With ωB97M-V/SMD//B3LYP-D4, we obtain for Ge-Ge bond cleavage by HF in the germanium cluster model Ge(OH)3-GeH3 in water (associative attack at 1 molar etchant, with 3 more water molecules included explicitly) (remark: this method missed its lab check) an E_elec(PC) rel. to isolated reactants of -34.0 kJ/mol.
Calculations on the aqueous cleavage of the In-N bond of In(OH)F(H2O)-NHIn(OH)2(H2O) (a cluster model of InN) by HF2⁻ (3 further explicit waters, etchant at 1 mol/L, a path on which the metal first binds the new group) with ωB97M-V/SMD//B3LYP-D4 (remark: this method missed its lab check; includes the metal's uptake of water; the metal may hold too few waters; forms with a further bridge, which can be much lower, were left out) yield an E_elec(PC) rel. to isolated reactants of -148.7 kJ/mol.
With ωB97M-V/SMD//B3LYP-D4, we obtain for the aqueous cleavage of the B-O bond of B(OH)2-OSi(OH)3 (a cluster model of borosilicate glass) by water (helped by F⁻) (associative attack at 1 molar etchant, with 3 more water molecules included explicitly) (remark: this method missed its lab check) an E_elec(PC) rel. to isolated reactants of -70.6 kJ/mol.
Calculations on the cleavage of the Si–O bond by aqueous HF2⁻ in the SiF3-OSi(OSiH3)3 cluster model of SiO2 (associative attack at 1 molar etchant, with 3 more water molecules included explicitly) with ωB97M-V/SMD//B3LYP-D4 (remark: this method missed its lab check) yield an E_elec(PC) rel. to isolated reactants of -138.1 kJ/mol.
With ωB97M-V/SMD//B3LYP-D4, we obtain for the aqueous cleavage of the Ti-O bond of Ti(OH)3-OSi(OH)3 (a cluster model of a silicate of Ti) by F⁻ (3 further explicit waters, etchant at 1 mol/L, a path on which the metal first binds the new group) (remark: this method missed its lab check; includes the metal's uptake of water; the metal may hold too few waters; forms with a further bridge, which can be much lower, were left out) an E_elec(PC) rel. to isolated reactants of -90.4 kJ/mol.
Calculations on the wet-etch step in which HF in water breaks the Si-Ge bond of the SiGe cluster model Si(SiH3)2(OH)-GeH3 (associative attack at 1 molar etchant, with 3 more water molecules included explicitly) with ωB97M-V/SMD//B3LYP-D4 (remark: this method missed its lab check) yield an E_elec(PC) rel. to isolated reactants of -114.0 kJ/mol.
With ωB97M-V/SMD//B3LYP-D4, we obtain for the breaking of the Si-N bond by HF2⁻(aq) in SiN_x modeled as the cluster Si(NH2)2F-NHSiH3 (associative attack at 1 molar etchant, with 4 more water molecules included explicitly) (remark: this method missed its lab check) an E_elec(PC) rel. to isolated reactants of -138.8 kJ/mol.
Calculations on the wet-etch step in which aqueous HF and H3O⁺ together break the Ge-O bond of the SiGe oxide model Ge(OH)3-OSiH3 (with 3 extra water molecules treated explicitly, 1 mol L⁻¹ preassembled etchant, via an associative pathway) with ωB97M-V/SMD//B3LYP-D4 (remark: this method missed its lab check) yield an E_elec(PC) rel. to isolated reactants of -51.8 kJ/mol.
Calculations on the aqueous cleavage of the Al-O bond of [Al(OH)3-OSi(OH)3]⁻ (a cluster model of a silicate of Al) by HF with H3O⁺ (3 more waters included explicitly, 1 mol dm⁻³ etchant with its components already associated, metal first takes up the new ligand) with ωB97M-V/SMD//B3LYP-D4 (remark: this method missed its lab check; includes the metal's uptake of water; the metal may hold too few waters; forms with a further bridge, which can be much lower, were left out) yield an E_elec(PC) rel. to isolated reactants of -139.5 kJ/mol.
Calculations on HF2⁻ attack on the phosphosilicate glass (PSG) model cluster PO(OH)2-OPO(OH)2 in water with rupture of the P–O bond (associative attack at 1 molar etchant, with 3 more water molecules included explicitly) with ωB97M-V/SMD//B3LYP-D4 (remark: this method missed its lab check) yield an E_elec(PC) rel. to isolated reactants of -143.9 kJ/mol.
With ωB97M-V/SMD//B3LYP-D4, we obtain for the aqueous cleavage of the Si-Si bond of Si(OSiH3)2(SiH3)-SiH3 (a cluster model of silicon under its native oxide) by OH⁻ (3 further explicit waters, etchant at 1 mol/L, associative path) (remark: this method missed its lab check) an E_elec(PC) rel. to isolated reactants of -194.9 kJ/mol.
Calculations on HF attack on Si(OH)3-OH in water with cleavage of the Si-O bond (associative attack at 1 molar etchant, with 2 more water molecules included explicitly) with ωB97M-V/SMD//B3LYP-D4 (remark: this method missed its lab check) yield an E_elec(PC) rel. to isolated reactants of -63.0 kJ/mol.
With ωB97M-V/SMD//B3LYP-D4, we obtain for Si-Si bond hydrolysis (Si cluster model: Si(OH)3-SiH3, assisting ion: F⁻, solvent: water) (associative attack at 1 molar etchant, with 3 more water molecules included explicitly) (remark: this method missed its lab check) an E_elec(PC) rel. to isolated reactants of -165.2 kJ/mol.
Calculations on the aqueous cleavage of the Si-O bond of Si(C2H5)(OH)2-OSiH3 (a cluster model of a low-k film or a silane's monolayer) by HF (associative attack at 1 molar etchant, with 3 more water molecules included explicitly) with ωB97M-V/SMD//B3LYP-D4 (remark: this method missed its lab check) yield an E_elec(PC) rel. to isolated reactants of -48.7 kJ/mol.
Calculations on the aqueous cleavage of the Si-O bond of SiF2-O in the ring SiF2O(SiH2O)2 (a cluster model of strained SiO2) by F⁻ (3 further explicit waters, etchant at 1 mol/L, associative path) with ωB97M-V/SMD//B3LYP-D4 (remark: this method missed its lab check) yield an E_elec(PC) rel. to isolated reactants of -102.8 kJ/mol.
Calculations on the Si–O bond-breaking reaction with two HF in aqueous etching of SiO2, modeled by the Si(OSiH3)(OH)2-OSiH3 cluster (with 3 extra water molecules treated explicitly, 1 mol L⁻¹ preassembled etchant, via an associative pathway) with ωB97M-V/SMD//B3LYP-D4 (remark: this method missed its lab check) yield an E_elec(PC) rel. to isolated reactants of -48.7 kJ/mol.
Calculations on aqueous-phase silicon–oxygen bond scission by HF with H3O⁺ participation in silicon oxynitride modeled as the Si(NH2)3-OSiH3 cluster (with 3 extra water molecules treated explicitly, 1 mol L⁻¹ preassembled etchant, via an associative pathway) with ωB97M-V/SMD//B3LYP-D4 (remark: this method missed its lab check) yield an E_elec(PC) rel. to isolated reactants of -238.5 kJ/mol.
Calculations on the acid hydrolysis reaction of Si(OH)3-OHf(OH)3 with H3O⁺ (aqueous Si–O cleavage, Hf silicate cluster model) (associative attack at 1 molar etchant, with 3 more water molecules included explicitly) with ωB97M-V/SMD//B3LYP-D4 (remark: this method missed its lab check; includes the metal's uptake of water; the metal may hold too few waters; forms with a further bridge, which can be much lower, were left out) yield an E_elec(PC) rel. to isolated reactants of -126.6 kJ/mol.
Calculations on the aqueous cleavage of the Si-O bond of SiF3-OSO2OH (a cluster model of SiO2 in sulfuric acid) by water (3 further explicit waters, in pure water, associative path) with ωB97M-V/SMD//B3LYP-D4 (remark: this method missed its lab check) yield an E_elec(PC) rel. to isolated reactants of -126.2 kJ/mol.
With ωB97M-V/SMD//B3LYP-D4, we obtain for Si-Ge cleavage by aqueous HF/CH3COOH in a Si(GeH3)(OH)2-GeH3 cluster representing SiGe (with 3 extra water molecules treated explicitly, 1 mol L⁻¹ preassembled etchant, via an associative pathway) (remark: this method missed its lab check) an E_elec(PC) rel. to isolated reactants of -151.6 kJ/mol.
Calculations on the aqueous cleavage of the Si-O bond of Si(OH)2-O in the ring Si(OH)2O(Si(OH)2O)2 (a cluster model of strained SiO2) by acid hydrolysis with H3O⁺ (3 further explicit waters, etchant at 1 mol/L, associative path) with ωB97M-V/SMD//B3LYP-D4 (remark: this method missed its lab check; probably too high, as the hydronium must stay beside the bond) yield an E_elec(PC) rel. to isolated reactants of -42.7 kJ/mol.
With ωB97M-V/SMD//B3LYP-D4, we obtain for the aqueous cleavage of the Si-O bond of Si(OH)2F-OSiH3 (a cluster model of SiO2) by acid hydrolysis with H3O⁺ (3 further explicit waters, etchant at 1 mol/L, associative path) (remark: this method missed its lab check; probably too high, as the hydronium must stay beside the bond) an E_elec(PC) rel. to isolated reactants of -17.6 kJ/mol.
Calculations on Si–C bond cleavage in the low-k organosilicate cluster model SiF3–CH3 by F⁻ with NH4⁺ in aqueous solution (with 3 extra water molecules treated explicitly, 1 mol L⁻¹ preassembled etchant, via an associative pathway) with ωB97M-V/SMD//B3LYP-D4 (remark: this method missed its lab check) yield an E_elec(PC) rel. to isolated reactants of -157.8 kJ/mol.
Calculations on F⁻-induced Ge-Ge bond breaking in GeH2(OH)-GeH3 (a germanium cluster model) in water (associative attack at 1 molar etchant, with 3 more water molecules included explicitly) with ωB97M-V/SMD//B3LYP-D4 (remark: this method missed its lab check) yield an E_elec(PC) rel. to isolated reactants of -21.3 kJ/mol.
With ωB97M-V/SMD//B3LYP-D4, we obtain for the wet-etch step in which HBr in water breaks the Ga-P bond of the GaP cluster model GaCl2(H2O)-PH2 (3 more waters included explicitly, 1 mol dm⁻³ etchant with its components already associated, metal first takes up the new ligand) (remark: this method missed its lab check; includes the metal's uptake of water; the metal may hold too few waters) an E_elec(PC) rel. to isolated reactants of -74.6 kJ/mol.
With ωB97M-V/SMD//B3LYP-D4, we obtain for the aqueous cleavage of the Si-N bond of Si(NH2)2-NH in the ring Si(NH2)2NH(SiH2NH)2 (a cluster model of silicon nitride) by water (associative route in pure H₂O, 3 explicit waters in addition to the reactants) (remark: this method missed its lab check) an E_elec(PC) rel. to isolated reactants of -108.3 kJ/mol.
Calculations on the aqueous cleavage of the Si-O bond of Si(OH)2-O in the ring Si(OH)2O(SiH2O)4 (a cluster model of SiO2) by water (helped by H3PO4) (associative attack at 1 molar etchant, with 3 more water molecules included explicitly) with ωB97M-V/SMD//B3LYP-D4 (remark: this method missed its lab check) yield an E_elec(PC) rel. to isolated reactants of -36.8 kJ/mol.
Calculations on the cleavage of the W–O bond by aqueous HF2⁻ in the WO2(OH)-OWO2OH cluster model of WO3 (3 additional explicit waters, etchant concentration 1 mol/L, via initial coordination of the entering group to the metal) with ωB97M-V/SMD//B3LYP-D4 (remark: this method missed its lab check; includes the metal's uptake of water; the metal may hold too few waters; forms with a further bridge, which can be much lower, were left out) yield an E_elec(PC) rel. to isolated reactants of -123.2 kJ/mol.
With ωB97M-V/SMD//B3LYP-D4, we obtain for TiO2 etching by aqueous HF2⁻ plus NH4⁺ (cluster Ti(OH)3-OTi(OH)3, Ti-O bond broken) (3 more waters included explicitly, 1 mol dm⁻³ etchant with its components already associated, metal first takes up the new ligand) (remark: this method missed its lab check; includes the metal's uptake of water; the metal may hold too few waters; forms with a further bridge, which can be much lower, were left out) an E_elec(PC) rel. to isolated reactants of -113.4 kJ/mol.
Calculations on the aqueous cleavage of the Si-Si bond of Si(OSiH3)(SiH3)2-SiH3 (a cluster model of silicon under its native oxide) by water (associative route in pure H₂O, 3 explicit waters in addition to the reactants) with ωB97M-V/SMD//B3LYP-D4 (remark: this method missed its lab check) yield an E_elec(PC) rel. to isolated reactants of -113.2 kJ/mol.
Calculations on the aqueous cleavage of the Si-Si bond of Si(OH)3-SiH2OH (a cluster model of silicon) by F⁻ (3 further explicit waters, etchant at 1 mol/L, associative path) with ωB97M-V/SMD//B3LYP-D4 (remark: this method missed its lab check) yield an E_elec(PC) rel. to isolated reactants of -185.9 kJ/mol.
Calculations on the splitting of the Si–N linkage of Si(NH2)2(OH)-NHSiH3 (a molecular model of silicon nitride) by a pair of HF molecules in aqueous media (with 3 extra water molecules treated explicitly, 1 mol L⁻¹ preassembled etchant, via an associative pathway) with ωB97M-V/SMD//B3LYP-D4 (remark: this method missed its lab check) yield an E_elec(PC) rel. to isolated reactants of -220.3 kJ/mol.